Simulation summary

Crystal & Case & Method & Remark & Charge state of lowest formation energy for E$_{F}$ at the MoS$_{2}$ monolayer VBM [e] & Stable defect charge at E$_{C}$ − E$_{F}$ = 0 in 1L MoS$_{2}$ [e] \\
\hline
sulfur on the oxygen site near the a-Al$_{2}$O$_{3}$/1L-MoS$_{2}$ interface & d = 3.6 Å from interface 1 into a-Al$_{2}$O$_{3}$, local coordination 3 × Al & TASK & one site in one model; shallow levels aren't counted; includes a wider rearrangement of the stack & 2 & 0.00 \\
a Mo vacancy near the interface of amorphous HfO2 on monolayer MoS2 & 3.0 Å into the monolayer MoS2 from interface 1, at a site bonded to 6 S & HISS & one site in one model; shallow levels aren't counted; includes a wider rearrangement of the stack; the carrier is trapped on other atoms nearby & 3 & -2 \\